DFT results

Compound & System & Functional & Remark & Result \\
\hline
Co(tmeda)Cl2 adsorbed on Co/Si-terminated CoSi(100) precovered with 2.6 N(CH3)2 per nm² & 1.56 nm² cell, tmeda: tetramethylethylenediamine & rev-vdW-DF2 & an adsorbed state may be short-lived & net Bader charge on the adsorbate -0.82 e; work function change on adsorption -0.23 eV; highest harmonic wavenumber of the adsorbate 3087 cm-1 \\
Rh(C2H4)2(C5H7O2) on NH-precovered Rh(211) (7.9 NH per nm²) & 1.78 nm² cell, acac: acetylacetonate & rev-vdW-DF2 & - & net Bader charge on the adsorbate -0.07 e; work function change on adsorption 0.04 eV; highest harmonic wavenumber of the adsorbate 3102 cm-1 \\
Al(C2H5)3 on Al/Co-terminated CoAl(110) in the presence of preadsorbed C2H5 (4.4 × 10¹⁴ cm⁻²) & surface cell area 0.91 nm² & rev-vdW-DF2 & an adsorbed state may be short-lived; it may split as it lands & net Bader charge on the adsorbate -0.01 e; work function change on adsorption 0.15 eV; highest harmonic wavenumber of the adsorbate 2995 cm-1 \\
HCOO adsorbed on Mo(110) precovered with 1.1 PhMe per nm² & 1.75 nm² cell & rev-vdW-DF2 & - & net Bader charge on the adsorbate -1.34 e; work function change on adsorption -0.05 eV; highest harmonic wavenumber of the adsorbate 2990 cm-1 \\
cyclopentadienyl adsorbate on Cu(111) & - & rev-vdW-DF2 & - & net Bader charge on the adsorbate -0.28 e; work function change on adsorption (one adsorbate per 0.9 nm²) -0.74 eV; highest harmonic wavenumber of the adsorbate 3120 cm-1 \\
H2 adsorbed on Ru/Si-terminated CsCl-type RuSi(110) precovered with 6.2 P per nm² & 0.97 nm² cell & rev-vdW-DF2 & - & net Bader charge on the adsorbate -0.01 e; work function change on adsorption 0.00 eV; highest harmonic wavenumber of the adsorbate 4239 cm-1 \\
atomic O adsorbed on Ir(111) precovered with 6.8 CN per nm² & 1.03 nm² cell & rev-vdW-DF2 & the layer rearranges into a higher form than its reference, and a lower one may exist; the search may have missed a lower arrangement of the layer & net Bader charge on the adsorbate -0.70 e; work function change on adsorption 0.81 eV; highest harmonic wavenumber of the adsorbate 521 cm-1 \\
Cu(P(CH3)3)Cp adsorbed on Al-terminated θ-CuAl2(001) precovered with 21.9 Cu per nm² & surface cell area 1.83 nm² & rev-vdW-DF2 & the layer has a lower arrangement that the search missed; the layer is metastable & net Bader charge on the adsorbate 0.01 e; work function change on adsorption -0.82 eV; highest harmonic wavenumber of the adsorbate 3138 cm-1 \\
ZrCl4 adsorbed on fluorinated α-Al2O3(0001), with 5.1 terminal F and 5.1 bridging F per nm² & coverage 0.73 per nm², intact & r2SCAN+rVV10 & - & net Bader charge on the adsorbate 0.03 e; vacuum level shift on adsorption -0.64 eV \\
GaEt3 adsorbed on α-cristobalite SiO2(101) with 4.9 F per nm² & associative (non-dissociative) adsorption at 0.61 nm⁻² & r2SCAN+rVV10 & - & net Bader charge on the adsorbate 0.02 e; vacuum level shift on adsorption -0.01 eV \\
SiCl2N(C(CH3)(NCH3))(CH3) adsorbed on the mixed Co/Si-terminated CoSi2(110) surface & - & rev-vdW-DF2 & - & net Bader charge on the adsorbate -0.99 e; work function change on adsorption (one adsorbate per 1.21 nm²) -0.62 eV; highest harmonic wavenumber of the adsorbate 3061 cm-1 \\
Zn(C2H5)2(ads) on Zn-precovered Ru(0001) with an Zn areal density of 15.7 × 10^14 cm⁻² & surface cell area 1.02 nm² & rev-vdW-DF2 & - & net Bader charge on the adsorbate -0.14 e; work function change on adsorption -0.17 eV; highest harmonic wavenumber of the adsorbate 2981 cm-1 \\
iPrOH adsorbed on bare GaAs(110) & coverage 0.74 per nm², intact & r2SCAN+rVV10 & - & net Bader charge on the adsorbate 0.01 e; vacuum level shift on adsorption -0.68 eV \\
SiHCl2 adsorbed on Si-terminated PtSi(011) (axes b < a < c) precovered with 6.3 Cl per nm² & 1.58 nm² cell & rev-vdW-DF2 & - & net Bader charge on the adsorbate 0.22 e; work function change on adsorption 0.07 eV; highest harmonic wavenumber of the adsorbate 2216 cm-1 \\
AlCl3 on Al/Rh-terminated RhAl(110) in the presence of preadsorbed PF3 (3.0 × 10¹⁴ cm⁻²) & surface cell area 1.01 nm² & rev-vdW-DF2 & - & net Bader charge on the adsorbate -0.07 e; work function change on adsorption 0.50 eV; highest harmonic wavenumber of the adsorbate 517 cm-1 \\
ZrCl4 adsorbed on a free monolayer of MoSe2 & coverage 0.66 per nm², intact & r2SCAN+rVV10 & - & net Bader charge on the adsorbate -0.02 e; vacuum level shift on adsorption 0.08 eV \\
SiH2Cl adsorbed on Si-terminated IrSi(011) (axes b < a < c) precovered with 2.5 CH2CHCH2 per nm² & 1.57 nm² cell & rev-vdW-DF2 & - & net Bader charge on the adsorbate 0.45 e; work function change on adsorption 0.11 eV; highest harmonic wavenumber of the adsorbate 2124 cm-1 \\
Ru(cyclo[CCHCHCHCHCH])(chd) adsorbed on Al/Ru-terminated RuAl(110) & chd: 1,3-cyclohexadiene & rev-vdW-DF2 & an adsorbate's ring lies on the surface, and has nearly left its metal & net Bader charge on the adsorbate -0.88 e; work function change on adsorption (one adsorbate per 1.77 nm²) -0.74 eV; highest harmonic wavenumber of the adsorbate 3094 cm-1 \\
WCl5 adsorbed on fluorinated rutile SnO2(110), with 4.7 terminal F and 4.7 bridging F per nm² & coverage 0.78 per nm², intact & r2SCAN+rVV10 & a self-trapped state could be lower; the gap nearly closes, so it's sensitive to the cell and method & net Bader charge on the adsorbate 0.76 e; vacuum level shift on adsorption -2.17 eV; magnitude of the adsorbate's Hirshfeld spin moment 0.08 μB \\
SiMe3(NMe2) adsorbed on hydroxylated tetragonal SrTiO3(001), SrO-ended, with 3.3 OH that bridge two Sr and 3.3 lattice OH per nm² & associative (non-dissociative) adsorption at 0.83 nm⁻² & r2SCAN+rVV10 & the real surface's reconstruction is left out; the surface is metastable, as it has a lower form; a bond of the surface opens & net Bader charge on the adsorbate -0.04 e; vacuum level shift on adsorption -0.12 eV \\
TiO adsorbed on N/Ti-terminated TiN(100) & - & rev-vdW-DF2 & - & net Bader charge on the adsorbate -0.03 e; work function change on adsorption (one adsorbate per 1.07 nm²) 0.19 eV; highest harmonic wavenumber of the adsorbate 781 cm-1 \\
Ni(CO)3 adsorbate on Si-terminated NiSi2(111) bearing 15.6 Ni atoms nm⁻² & surface cell area 1.15 nm² & rev-vdW-DF2 & - & net Bader charge on the adsorbate -0.53 e; work function change on adsorption 0.62 eV; highest harmonic wavenumber of the adsorbate 1909 cm-1 \\
SiHI2 adsorbed on Si-terminated tetragonal WSi2(112) precovered with 5.6 I per nm² & 1.24 nm² cell & rev-vdW-DF2 & the surface itself rearranges; the layer rearranges into a higher form than its reference, and a lower one may exist; the layer has a lower arrangement that the search missed; may include a further rebuilding of the surface & net Bader charge on the adsorbate -0.09 e; work function change on adsorption -0.03 eV; highest harmonic wavenumber of the adsorbate 2090 cm-1 \\
SiCl2 adsorbate on Si-terminated Mo3Si(110) bearing 4.4 Cl atoms nm⁻² & surface cell area 1.35 nm² & rev-vdW-DF2 & - & net Bader charge on the adsorbate -0.25 e; work function change on adsorption 0.01 eV; highest harmonic wavenumber of the adsorbate 544 cm-1 \\
atomic N adsorbed on GaN(10-10), with one F on each top Ga and one H on each top N & surface coverage 1.01 /nm² & r2SCAN+rVV10 & at best metastable, as a reacted form is lower in r2SCAN+rVV10; a bond of the surface opens & net Bader charge on the adsorbate -0.54 e; vacuum level shift on adsorption 0.41 eV; magnitude of the adsorbate's Hirshfeld spin moment 0.70 μB \\
Si(OEt)4 adsorbed on bare Ti(0001) & associative (non-dissociative) adsorption at 0.84 nm⁻² & r2SCAN+rVV10 & the slab's magnetism is unchecked; the slab's magnetism is probably much exaggerated; at best metastable, as a reacted form is lower in r2SCAN+rVV10; some Bader basins are ill defined & net Bader charge on the adsorbate -1.16 e \\
ZrCl4 adsorbed on fluorinated wurtzite ZnO(0001), with 5.6 bridging F per nm² & associative (non-dissociative) adsorption at 0.92 nm⁻² & r2SCAN+rVV10 & the slab has an unscreened polarization field; at best metastable, as a reacted form is lower in r2SCAN+rVV10; a bond of the surface opens & net Bader charge on the adsorbate 0.09 e; vacuum level shift on adsorption 1.18 eV \\
O3 adsorbed on Co(0001), with a full layer of H in fcc hollows & coverage 1.19 per nm², intact & r2SCAN+rVV10 & at best metastable, as a reacted form is lower in r2SCAN+rVV10 & net Bader charge on the adsorbate -0.80 e; work function change on adsorption 0.45 eV; magnitude of the adsorbate's Hirshfeld spin moment 0.55 μB \\
SiH3Cl adsorbed on the Cl-precovered (8.1 nm⁻²), Si-terminated (112) surface of tetragonal MoSi2 & surface cell area 1.24 nm² & rev-vdW-DF2 & the surface itself rearranges; the layer has a lower arrangement that the search missed; may include a further rebuilding of the surface & net Bader charge on the adsorbate 0.01 e; work function change on adsorption 0.08 eV; highest harmonic wavenumber of the adsorbate 2202 cm-1 \\
Mo(CO)6 adsorbed on freestanding monolayer h-BN & associative (non-dissociative) adsorption at 0.74 nm⁻² & r2SCAN+rVV10 & - & net Bader charge on the adsorbate -0.02 e; vacuum level shift on adsorption 0.00 eV \\
SiH3SiHSiH3 on EtCp-precovered (1.9 nm⁻²) Ni/Si-terminated NiSi(111) & surface cell area 1.54 nm² & rev-vdW-DF2 & - & net Bader charge on the adsorbate -0.13 e; work function change on adsorption 0.26 eV; highest harmonic wavenumber of the adsorbate 2143 cm-1 \\
CH3CH(CH3)N adsorbate on Al/Cu-terminated η2-CuAl(001) slab (axes b < c < a) & - & rev-vdW-DF2 & - & net Bader charge on the adsorbate -1.43 e; work function change on adsorption (one adsorbate per 1.23 nm²) -0.41 eV; highest harmonic wavenumber of the adsorbate 3008 cm-1 \\